Crystal, Space group, Functional, Result
L10 FePd, P4/mmm, r2SCAN, average volume per atom 13.7 Å³ per atom
Ba2Bi2O2S3, C2/m, G0W0 from r²SCAN (with r²SCAN's spin-orbit coupling added), "smallest direct bandgap in single-shot GW (G₀W₀) with spin–orbit effects 2.26 eV; computed direct QP gap minus fundamental QP gap (G_0W_0, SOC included) 0.07 eV"